| crystal | space group | method | result |
|---|---|---|---|
| monoclinic TlNbO4 | No. 13 | r2SCAN | dE_g/dP 30.0 meV/GPa; calculated dE_g/d ln V -4.43 eV; B 148 GPa |
| monoclinic SiS2 (silicon disulfide) | No. 14 | HSE06 | calculated lowest direct bandgap 4.12 eV; calculated fundamental gap including spin–orbit effects 4.12 eV |
| monoclinic TiCl4·5H2O | No. 15 | r2SCAN+rVV10 shifted to the HSE06 gap | long-wavelength refractive index 1.76; electronic dielectric constant 3.09; real part of the complex refractive index at 589 nm 1.82; long-wavelength birefringence 0.086; birefringence Δn at 589 nm 0.106; V-number 17 |
| tetragonal Sc2NiSi2 | No. 127 | r2SCAN | reflectance at 450 nm 48 %; reflectance at 550 nm 51 %; reflectance at 633 nm 51 %; reflectance at 650 nm 50 % |